ordered GeIn₀.₅Ga₁.₅S₄ [C222, orthorhombic]
functional: DFT-PBEsol
density of states within about 0.4 eV of the Fermi level: 0.247 states/eV per atom

HfZr2NbO8 [Pmm2]
functional: SCAN
remark: doubtful
density of states within about 0.4 eV of the Fermi level: 0.254 states/eV per atom

HfZr5O6 [P-6], on the lattice of HfTi5O6
functional: DFT-PBEsol
density of states within about 0.4 eV of the Fermi level: 0.079 states/eV per atom

La2Zn17 [R-3m]
functional: DFT-r2SCAN
density of states within about 0.4 eV of the Fermi level: 0.248 states/eV per atom